CCSD(T) with measured sublimation enthalpies and rev-vdW-DF2's formation energy of the solid run on reaction 9 MoO2Br2(g) + 13 SiCl4(g) + 26 H2(g) → Mo3Si(s) + 6 MoOBr3(g) + 12 SiO(g) + 52 HCl(g) finished: ΔH_rxn(298 K) = 52.02 eV
CCSD(T) with measured sublimation enthalpies and rev-vdW-DF2's formation energy of the solid run on reaction Ru(acac)2(CO)2(g) + Al(C2H5)3(g) → RuAl(s) + 3/2 CHCCCH(g) + 3 C2H4(g) + 6 CO(g) + 7 H2(g), acac: acetylacetonate finished: ΔH_rxn(298 K) = 12.55 eV
ωB97M-V with measured sublimation enthalpies run on WCl5 + 5/6 B2H6 → W + 5/3 BCl3 + 5/2 H2 (solid W, all other species gaseous) (remark: this method missed its lab check) finished: ΔH_rxn(298 K) = -2.65 eV
ωB97M(2) with measured sublimation enthalpies run on reaction Ni(CH2CHCH2)2(g) + 17/2 O2(g) → Ni(s) + 6 CO2(g) + 5 H2O(g) (remark: the same calculation in ωB97M-V missed its lab check) finished: ΔH_rxn(298 K) = -37.20 eV